Calculations on a La–C defect pair (La(Hf)–C(O)) in m-hafnium dioxide (on the O site with 3 Hf neighbours at a mean 2.08 Å, net spin 1 μB at charge +2 and 2 μB at charge +1, in a metastable form at charge +1) with DD-r²SCAN (remark: it has rearranged away from the named sites; one charge is never the lowest (negative U); the host also self-traps holes; such values missed their lab check) yield an emission FWHM at 0 K for hole capture in charge state +1 of 0.51 eV.
Calculations on a substitutional Ni impurity at the Y site (Ni(Y)) in cubic yttrium(III) oxide in Ia-3 (on the Y site with 6 O neighbours at a mean 2.28 Å, net spin 1 μB at charge -2 and 0 μB at charge -3, in a metastable form at charge -2) with r²SCAN (remark: it has rearranged away from the named sites; such energies were too low in their lab check) yield a vertical photoionization energy for electron emission from charge state -3 of 1.72 eV.
Calculations on HCHO adsorbed on Ru(0001) precovered with 2.5 acac per nm² (1.59 nm² cell, acac: acetylacetonate) with optB88-vdW//rev-vdW-DF2 (remark: the same calculation in rev-vdW-DF2 missed its lab check on clean surfaces) yield a ΔE_ads (negative for stable adsorption) of -1.27 eV.
Calculations on a vacancy–Al defect pair (V(O)–Al(Zr)) in monoclinic zirconium oxide in P2_1/c (charge +2, spin 1/2, on the O site with 3 Zr at a mean 2.09 Å, about C1 symmetry) with r²SCAN on HSE06 geometries yield a total spin population on the Al atoms of -0.01 electrons, a total spin population on the O atoms of 1.02 electrons and a total spin population on the Zr atoms of -0.01 electrons.